According to rVV10, LiMnCl6 (space group C2/m) has an average distance from the Mn site to its 6 nearest neighbors of 2.286 Å.